First-principles data

reaction Ru(EtCp)2* + O* → Ru(cyclo[C(CH2CH2)CHCHCHCH])(EtCp)* + OH* on Ru(10-11) | harmonic transition-state theory on r²SCAN+rVV10//rev-vdW-DF2 (remark: the same calculation in rev-vdW-DF2 missed its lab check on barriers) | log10 of the forward rate constant in s⁻¹ at 200 °C, per site at unit coverages: -3.1 | log10 of the forward rate constant in s⁻¹ at 300 °C, per site at unit coverages: -0.5 | log10 of the forward rate constant in s⁻¹ at 400 °C, per site at unit coverages: 1.4 | log10 of the reverse rate coefficient in s⁻¹ per surface site at 300 °C, for unit coverages of the reacting species: -19.2
reaction Mo((CH3)3CN)2Cl2* + Si* → Mo((CH3)3CN)2Cl* + SiCl* on Mo(110) | harmonic transition-state theory on optB88-vdW//rev-vdW-DF2 (remark: the same calculation in rev-vdW-DF2 missed its lab check on barriers) | log10 of the forward rate constant in s⁻¹ at 200 °C, per site at unit coverages: 0.1 | log10 of the forward rate constant in s⁻¹ at 300 °C, per site at unit coverages: 2.2 | log10 of the forward rate constant in s⁻¹ at 400 °C, per site at unit coverages: 3.7 | log10 of the reverse rate coefficient in s⁻¹ per surface site at 300 °C, for unit coverages of the reacting species: 7.9